{"formula": "Sn3Te2Se", "sg": "#155", "xc": "PET-OMat-S (machine-learned potential)", "volume [Å3/atom]": 31.5}
{"formula": "W5RuNi2", "sg": "#115", "xc": "HSEsol", "D(E) averaged from about 0.2 eV below to about 0.2 eV above E_F [states/eV per atom]": 0.534}
{"formula": "AgAlSe2 (silver aluminum selenide)", "sg": "#38", "xc": "DFT-HSE06", "remark": "doubtful: it includes the strain energy of another functional's geometry", "formation energy per atom [eV/atom]": -0.62}
{"formula": "Ag2Al", "sg": "#65", "case": "[010] axis strained uniaxially by +0.5%", "xc": "DFT-r2SCAN", "D(E) averaged from about 0.2 eV below to about 0.2 eV above E_F [states/eV per atom]": 0.244, "E(ε) − E(0) [meV/atom]": 0.176, "uniaxial tensile stress (negative in compression) [GPa]": 0.429}
{"formula": "Fe14CoPb", "sg": "#65", "xc": "WC", "D(E) averaged from about 0.4 eV below to about 0.4 eV above E_F [states/eV per atom]": 0.947, "spin polarization near E_F [%]": -1.90, "highest spin moment of any atom [μB]": 2.303}
{"formula": "MnFe2Ni5", "sg": "#65", "xc": "LDA (VWN)", "D(E) averaged from about 0.2 eV below to about 0.2 eV above E_F [states/eV per atom]": 1.067, "spin polarization near E_F [%]": -6.78, "highest spin moment of any atom [μB]": 2.572}
{"formula": "AlGa2", "sg": "#139", "xc": "BEEF-vdW", "D(E) averaged from about 0.2 eV below to about 0.2 eV above E_F [states/eV per atom]": 0.394, "mean Fermi speed [10⁵ m/s]": 11.91}
{"formula": "Ta6Sn2As", "sg": "P-62m", "xc": "optB88-vdW", "calculated electronic band gap [eV]": 0.00}
{"formula": "HgB2GeO6", "sg": "R-3", "case": "-0.75% biaxial strain in the (11-20) plane", "xc": "DFT-PBEsol", "remark": "doubtful", "orientationally averaged effective hole mass (harmonic average) [m₀]": 1.715}
{"formula": "CaLa2ZrO6", "sg": "#146", "xc": "DFT-r2SCAN", "volume [Å3/atom]": 15.0}
{"formula": "ordered Rb0.5K0.5P3", "sg": "#124", "xc": "DFT-r2SCAN", "formation energy per atom [eV/atom]": 0.01}
{"formula": "Zn3MnO4", "sg": "#47", "xc": "DFT-HSE06", "formation energy per atom [eV/atom]": -1.52}